FePt2Ni8, (100)-oriented film, about 12 Å thick (on the ordered crystal's own axes) | DFT-r2SCAN | magnetic moment per atom: 0.9 μB per atom
NbWS2Te2 (Cm, #8), ultrathin sheet, 2 layers | DFT (LDA) | N(E) within ~0.2 eV of EF: 0.620 states/eV per atom
WPbO4 (P2_13, #198), vanadium-on-W substitution, 1 in 4 | mBJ | calculated largest energy gap near the Fermi level: 3.712 eV | calculated HOMO-LUMO gap: 0.000 eV [measured: undoped WPbO4 (scheelite, I41/a): band gap 3.9 eV]
BaSn2Te3 (C2/c, #15) | DFT-r2SCAN (remark: doubtful) | reciprocal of the direction-averaged inverse hole effective mass: 0.306 m_0
Fe4Ir, (110)-oriented film, about 9 Å thick ({310} on the underlying cubic axes) | DFT-PBEsol | a: 2.835 angstrom | length of lattice vector b: 9.118 angstrom | nearest-neighbor distance averaged over all atoms: 2.426 angstrom | thickness excluding van der Waals radii: 8.194 angstrom
ordered Ba1.5Ca0.5AuO2Cl (Pm, #6) | TM | volume: 24 A^3/atom
RbGeF2Cl(010) surface (P2_1/m, #11), 15.0 Å film | HISS (remark: doubtful: it includes the strain energy of another functional's geometry) | surface energy per unit area: 0.1 J m-2
Al6P3As2Sb (Cm, #8), neutral antisite Sb on the Al sublattice (site 2 of 6), 72-atom cell, from the pure elements | AM05 (remark: doubtful: it includes the strain energy of another functional's geometry) | E_form: 2.3 eV